DFT results

BaPt3Cu2 (P6/mmm), +2.4% uniaxial strain along [0001] / r2SCAN / V/N: 18.2 A^3/atom
LiTaSe3 (Pnma, no. 62) / HSE06 / theoretical lowest direct band-gap energy E_dir: 0.561 eV
NaAu3TiTe4 (P-43m, no. 215) / PBEsol / me*: 0.28 m₀
Ru5Ir (P4/mmm) / r2SCAN / density of states within about 0.2 eV of the Fermi energy: 0.966 states/eV per atom
Hg9Li (Pmmm, no. 47), constrained to the Ag9Li lattice / PBEsol / nearest-neighbor distance averaged over all atoms: 2.758 Å / mean distance between the mercury site and the 12 closest atoms: 2.866 Å
Sn4SiCGe4 (P1, no. 1) / r2SCAN / V/N: 23.9 A^3/atom
InSb4Te7 (P-3m1), -0.8% biaxial strain in the (0001) plane / r2SCAN+D3(BJ) / unit-cell parameter a: 4.253 Å / c-axis lattice parameter: 24.37 Å / ρ_calc: 6.505 g/cm3 / nearest-neighbor distance averaged over all atoms: 3.026 Å / shortest center-to-vertex distance in the Te coordination polyhedron: 2.994 Å / maximum first-shell bond length around tellurium: 3.168 Å
BeCuGaSe3 (P1, no. 1), Cm site ordering, fraction of unlike pairs = 71% / HSE06 / V/N: 20.3 A^3/atom
Al4AsSb3 (I-42m, no. 121) / PET-OMat-S (machine-learned potential) / elastic stiffness constant C44: 39.58 GPa / VRH Poisson's ratio: 0.254 / HV (empirical estimate): 4.626 GPa / polycrystalline P-wave velocity: 4.819 km/s / transverse acoustic velocity vT in polycrystalline form: 2.766 km/s / Debye temperature from elastic wave velocities: 299.8 K
LaMnP2 (R-3m, no. 166) / SCAN+rVV10 (remark: doubtful: it includes the strain energy of another functional's geometry) / E_form: -0.95 eV/atom
HfTiO4 (Cmmm, no. 65) / r2SCAN / Debye temperature from elastic wave velocities: 598.3 K
Cd5S3SeTe (R3m) / SevenNet-l3i5 (machine-learned potential) / V/N: 22.9 A^3/atom